Computed values

Task: estimate the hybrid DFT (HSE06) result for MgCd$_{2}$SSe$_{2}$ in Cm, #8.
Answer: density ρ 4.528 g cm⁻³, average nearest-neighbor distance ⟨d$_{NN}$⟩ 2.528 Å, a 14.02 Å, unit cell dimension b 4.242 Å, unit-cell parameter c 5.981 Å and lattice parameter β (conventional cell) 115.1 °

Q: What does DFT (r2SCAN) give for ZrMoSi2C4 in P3m1?
A: The density ρ is 4.848 g cm⁻³, the average nearest-neighbor distance ⟨d$_{NN}$⟩ is 1.949 Å, the a is 3.227 Å, the unit-cell parameter c is 11.07 Å and the average distance from the Zr site to its 4 nearest neighbors is 2.142 Å.

Task: estimate the DFT (r2SCAN) result for AgCuAuSn in Pmmm, #47.
Answer: density ρ 11.65 g cm⁻³, average nearest-neighbor distance ⟨d$_{NN}$⟩ 2.888 Å, a 4.063 Å, unit cell dimension b 4.106 Å, unit-cell parameter c 4.162 Å and average distance from the Au site to its 12 nearest neighbors 2.906 Å

Q: What does DFT (PBEsol) give for MnAl in Pm-3m (+1.6% biaxial strain in the (001) plane)?
A: The density ρ is 5.481 g cm⁻³, the average nearest-neighbor distance ⟨d$_{NN}$⟩ is 2.527 Å, the shortest Al–X distance (X in the first shell) is 2.527 Å, the first-shell Al bond distance (max.) is 2.527 Å and the strain along the (001) plane normal is -2.879 %.
When unstrained MnAl (τ (L1_0), P4/mmm) is measured, the density is 5.2 g/cm³.

Task: estimate the DFT (PBEsol) result for MnFeF$_{6}$ in R-3, #148 (remark: not the ground state).
Answer: density ρ 3.408 g cm⁻³, average nearest-neighbor distance ⟨d$_{NN}$⟩ 1.881 Å, a 5.365 Å, unit-cell parameter c 13.18 Å and average distance from the Fe site to its 6 nearest neighbors 1.934 Å

Task: estimate the DFT (r2SCAN) result for Ag in Im-3m, #229 (+1.2% [001] uniaxial strain).
Answer: density ρ 10.31 g cm⁻³, average nearest-neighbor distance ⟨d$_{NN}$⟩ 2.826 Å, shortest Ag–X distance (X in the first shell) 2.826 Å, first-shell Ag bond distance (max.) 2.826 Å and mean transverse normal strain -0.799 %
Experimentally, unstrained Ag (cubic, Fm-3m) has a density of 10.49 g/cm³.

Task: estimate the DFT (r2SCAN) result for CaCoNiGa$_{2}$ in P4$_{2}$/mmc, #131.
Answer: density ρ 6.013 g cm⁻³, average nearest-neighbor distance ⟨d$_{NN}$⟩ 2.499 Å, a 3.990 Å, unit-cell parameter c 10.31 Å and average distance from the Ga site to its 5 nearest neighbors 2.414 Å

Q: What does DFT (r2SCAN) give for MoCu$_{3}$ in Pmmm, #47?
A: The density ρ is 9.397 g cm⁻³, the average nearest-neighbor distance ⟨d$_{NN}$⟩ is 2.500 Å, the a is 2.500 Å, the unit cell dimension b is 3.701 Å, the unit-cell parameter c is 5.473 Å and the shortest interatomic distance involving Mo is 2.500 Å.

Task: estimate the DFT (PBEsol) result for Pt$_{2}$Ni in Cmcm, #63.
Answer: density ρ 18.20 g cm⁻³, average nearest-neighbor distance ⟨d$_{NN}$⟩ 2.628 Å, a 3.733 Å, unit cell dimension b 11.44 Å, unit-cell parameter c 3.837 Å and average distance from the Pt site to its 12 nearest neighbors 2.688 Å

Task: estimate the DFT (r2SCAN) result for FeGaSi$_{2}$ in Cmcm, #63.
Answer: density ρ 5.784 g cm⁻³, average nearest-neighbor distance ⟨d$_{NN}$⟩ 2.361 Å, a 3.481 Å, unit cell dimension b 8.336 Å, unit-cell parameter c 7.192 Å and average distance from the Ga site to its 13 nearest neighbors 2.760 Å

Task: estimate the DFT (r2SCAN) result for InAl$_{3}$As$_{2}$Bi$_{2}$ in P3m1, #156.
Answer: density ρ 5.540 g cm⁻³, average nearest-neighbor distance ⟨d$_{NN}$⟩ 2.607 Å, a 4.294 Å, unit-cell parameter c 14.33 Å and average distance from the Bi site to its 4 nearest neighbors 2.741 Å

Task: estimate the DFT (PBEsol) result for FeZn$_{2}$Ag in P4/mmm, #123.
Answer: density ρ 9.002 g cm⁻³, average nearest-neighbor distance ⟨d$_{NN}$⟩ 2.590 Å, a 2.673 Å, unit-cell parameter c 7.603 Å and average distance from the Zn site to its 12 nearest neighbors 2.680 Å

Q: What does DFT (r2SCAN) give for trigonal PtRuCu2Al6 in P3m1, no. 156?
A: The density ρ is 6.370 g cm⁻³, the average nearest-neighbor distance ⟨d$_{NN}$⟩ is 2.482 Å, the a is 4.170 Å, the unit-cell parameter c is 10.13 Å and the average distance from the Ru site to its 11 nearest neighbors is 2.614 Å.

Task: estimate the DFT (PBEsol) result for FeAuPdMn in I-4m2, #119.
Answer: density ρ 12.23 g cm⁻³, average nearest-neighbor distance ⟨d$_{NN}$⟩ 2.709 Å, a 3.832 Å, unit-cell parameter c 7.660 Å and average distance from the Au site to its 12 nearest neighbors 2.709 Å

Q: What does DFT (r2SCAN) give for YSc$_{2}$InP in P4/mmm, #123?
A: The density ρ is 4.282 g cm⁻³, the average nearest-neighbor distance ⟨d$_{NN}$⟩ is 2.691 Å, the a is 4.917 Å, the unit-cell parameter c is 5.206 Å and the average distance from the P site to its 6 nearest neighbors is 2.507 Å.

Q: What does DFT (r2SCAN) give for ZrTaMo$_{4}$ in Cmmm, #65?
A: The density ρ is 10.73 g cm⁻³, the average nearest-neighbor distance ⟨d$_{NN}$⟩ is 2.754 Å, the a is 4.540 Å, the unit cell dimension b is 9.859 Å, the unit-cell parameter c is 4.538 Å and the average distance from the Zr site to its 8 nearest neighbors is 2.852 Å.